DFT results

Crystal	Symmetry	Functional	Remark	Result
Cu3Pt2Ni	P3m1	OFR2	doubtful: it includes the strain energy of another functional's geometry	formation energy -0.02 eV per atom
Sc2ZrPd	P4/mmm	vdW-DF-cx	-	Debye temperature (elastic) 338.8 K